Simulation summary

When a struck N lattice atom in silicon nitride (β-Si3N4 structure, on a threefold axis, bonded to 3 Si, 182-atom cell at 0 K, kicked along [-0.81 1 -0.19 -0.42], 18° from pointing at a bonded neighbour, on a line that passes 0.6 Å from the Si atom 1.6 Å ahead, one trajectory after a recoil of 32.6 eV) is calculated with DFT (r2SCAN) (remark: not checked against measurements), the total formation energy of the relaxed residual defects is 9.64 eV.